Computed values

Crystal, System, Functional, Remark, Lower limit of log10 r_uptake(Ru(0001)) − log10 r_uptake(SiOCH) at 150 °C, "log10(uptake rate on Ru(0001) / uptake rate on SiOCH) at 150 °C, upper limit"
"adsorbate-free Ru(0001) against model SiOCH (methylated a-SiO2, 2.8 Si-bound CH3 and 1.4 OH per square nanometre)", "initial uptake of bis(ethylcyclopentadienyl)ruthenium after the inhibitor benzotriazole (100 Pa; a layer with a one-molecule gap in each cell wherever it stays), precursor partial pressure 10 Pa", transition-state theory on r2SCAN+rVV10 (no better than guessing on published processes), "this method missed its lab check on sticking probabilities; first steps on ideal surfaces, not a film's selectivity; one patch of a glass that a learned potential made; the limits are for a further step that takes 1 s or no time; the slab may have a lower form; this approach missed its lab check on selectivity; uptake on Ru(0001) may be too high; uptake on SiOCH may be too high", 18.8, 22.8